Calculated properties

Within r2SCAN+rVV10, amorphous (ZnO)0.571(In2O3)0.161(SiO2)0.186(Ga2O3)0.081 (remark: a learned potential made the glass; this method failed its lab check; its conductivities tend to be low) is found to have a κ_AF(300 K) of 0.708 W m-1 K-1 and a thermal diffusivity (300 K) of 0.281 mm²/s. Within DFT-r2SCAN, amorphous Zr51Al28Si21 (at.%) (remark: a learned potential made the glass) is found to have a harmonic c_V at 500 K of 0.401 kJ/(kg K) and a harmonic c_V at 600 K of 0.406 kJ/(kg K). Within DFT-HSE06, amorphous Si61Al39 oxynitride with 28% N (remark: a learned potential made the glass) is found to have a calculated electronic band gap taking tail states into account of 4.704 eV. Within DFT-HSE06, a vanadium atom occupying a Si site in amorphous N57.14Si42.86 (averaged over sites) (remark: this method missed its lab check in oxides; a learned potential made the glass; only 1 of 6 sites gave a value) is found to have an ε_vert(-1→-2) − E_VBM of 4.26 eV and an unrelaxed charge transition level, energy below E_CBM, -1 → -2 in the -1 geometry of -0.35 eV. amorphous (HfO2)0.606(Al2O3)0.143(ZrO2)0.251 was studied in r2SCAN+rVV10 (remark: a learned potential made the glass), where its average Born effective charge of Al equals 3.05 e, its average Born effective charge of Hf equals 4.94 e, its average Born effective charge of O equals -2.39 e and its average Born effective charge of Zr equals 5.00 e. amorphous (Al2O3)0.504(BaO)0.496 was studied in r2SCAN+rVV10 (remark: a learned potential made the glass), where its harmonic c_V at 100 K equals 0.210 kJ/(kg K), its harmonic c_V at 150 K equals 0.303 kJ/(kg K), its harmonic c_V at 200 K equals 0.379 kJ/(kg K), its harmonic c_V at 250 K equals 0.440 kJ/(kg K), its harmonic c_V at room temperature equals 0.487 kJ/(kg K) and its harmonic c_V at 400 K equals 0.553 kJ/(kg K). Within r2SCAN+rVV10, amorphous N39H31Si30 (mass density 2.412 g cm⁻³) (remark: a learned potential made the glass) is found to have a Cahill-Pohl minimum thermal conductivity at room temperature of 1.5 W m-1 K-1, a Cahill minimum lattice thermal conductivity κ_min at high temperature of 2.0 W m-1 K-1, a longitudinal wave velocity of 7.79 km/s and a transverse sound velocity v_t of 4.52 km/s. Within r2SCAN+rVV10, amorphous (In2O3)0.258(SnO2)0.289(ZnO)0.277(WO3)0.176 (remark: a learned potential made the glass) is found to have a mass density (ρ) of 6.69 g/cm3. Within r2SCAN with HSE06's shift, amorphous ZnO–SnO2 (75 mol% ZnO, 25 mol% SnO2) (remark: a learned potential made the glass) is found to have an optical constant n at 633 nm of 2.077. amorphous Sb34In11Te55 was studied in r2SCAN+rVV10 (remark: a learned potential made the glass), where its mass density (ρ) equals 5.90 g/cm3. Within r2SCAN+rVV10, amorphous Ge14Te16Se23S47 (at.%) (remark: a learned potential made the glass) is found to have a mass density (ρ) of 3.626 g/cm3, a Young's modulus of 15.349 GPa, a mean number of nearest neighbours of 2.330, an average distance between bonded atoms of 2.326 Å and an energy of formation of -0.048 eV atom⁻¹. Within DFT-r2SCAN, amorphous Fe73Cr16B11 (remark: a learned potential made the glass) is found to have a mass density (ρ) of 7.270 g/cm3, a mean number of nearest neighbours of 12.381, an average distance between bonded atoms of 2.546 Å and an energy of formation of 0.171 eV atom⁻¹.